DFT results

sodium yttrium vanadium oxide (NaYV3O8) (space group P3m1, #156) / r2SCAN meta-GGA / net spin moment: 0.23 Bohr magnetons per atom
cadmium ruthenium oxide (Cd2Ru3O8) (space group C2/m, #12) / HSE06 hybrid DFT / maximum spin magnetic moment on a single atom: 1.363 μB
Mn-Fe-Pt-Ni compound Mn2Fe2PtNi3 (space group C2/m, #12) / HSEsol / computed E_g: 0.00 eV
ZrSiC2 (space group P3m1) / DFT (PBEsol) / computed minimum vertical band gap: 0.302 eV
Ga6NP4As (space group P3m1) / SevenNet-l3i5 (machine-learned potential) (remark: without LO-TO splitting) / top zone-centre optical mode: 474 cm-1
lead cadmium tin selenide (Pb6CdSnSe8) (space group P2/m, #10) / HSE06 hybrid DFT / computed minimum vertical band gap: 0.487 eV
SrPbMgH6 (space group P3m1) / HSEsol / computed minimum vertical band gap: 2.843 eV / hole effective mass (harmonic mean over directions): 0.482 m_e
TaTiSi3C5 (space group Cm, #8), +2% [001] uniaxial strain / DFT (PBEsol) / computed E_g: 0.00 eV
gamma′-Co4N, +2% [001] uniaxial strain / DFT (PBEsol) / ΔE vs. the undeformed cell: 4.469 meV per atom / uniaxial tensile stress (negative in compression): 7.179 GPa
rubidium zinc gold telluride (RbZnAuTe2) (space group Cmme, #67), (010)-plane biaxial strain: -1.2% / DFT (PBEsol) / atomic volume: 31.8 A^3/atom
Sc5As4Se (space group I4/m, #87) / r2SCAN meta-GGA / formation energy per atom: -1.70 eV atom⁻¹
ordered Al0.6Ga0.4N (space group I-4m2, #119) / SevenNet-l3i5 (machine-learned potential) / C44: 155.5 GPa / Voigt-Reuss-Hill Poisson ratio ν_VRH: 0.267 / Vickers hardness predicted by an empirical model: 15.67 GPa / polycrystalline longitudinal sound velocity: 8.652 km/s / v_t (polycrystal): 4.879 km/s / Debye temperature from elastic constants: 725.1 K
BiF3 (space group Cmcm) / evGW0@PBEsol / computed E_g: 7.25 eV
vanadium molybdenum manganese germanide (VMoMnGe) (space group F-43m, #216) / r2SCAN meta-GGA (remark: not the ground state; doubtful) / density ρ: 8.274 g/cm^3 / average distance from each atom to its closest neighbor: 2.615 angstrom / lattice parameter along the a axis: 6.040 angstrom / average of the 8 shortest interatomic distances from the Mo site: 2.615 angstrom
lanthanum iron gallium carbide (La2FeGaC) (space group P4/mmm, #123) / PET-OMat-S (machine-learned potential) / C44: 32.09 GPa / Voigt-Reuss-Hill Poisson ratio ν_VRH: 0.286 / polycrystalline longitudinal sound velocity: 4.566 km/s / v_t (polycrystal): 2.498 km/s / Debye temperature from elastic constants: 299.1 K
C18H16Cl2N4Pd (space group P-1, #2), 0.5 GPa / r2SCAN+D3(BJ) (remark: doubtful) / conduction-band effective mass: 7.89 m_e